Calculated properties

Crystal; Case; Method; Remark; Fermi-level density of states of cation layer 5 [per eV per cation]; Fermi-level density of states of cation layer 6 [per eV per cation]
a shorted capacitor of polar (Pca21) Hf0.5Zr0.5O2 (001) between O-ended RuO2(100) electrodes; 8 cation planes thick, ordered alloy, rutile RuO2 strained to fit the film, abrupt single-domain model, polarization counted from cubic fluorite, polarized from bottom to top, with one O moved from the film's outermost layer into the electrode at the top interface, one per 79 Å², neutral cell, planes counted from the interface that the polarization points away from; r2SCAN+rVV10; "not checked against measurements; the film became distorted at an interface"; 1.2e-05; 0.00013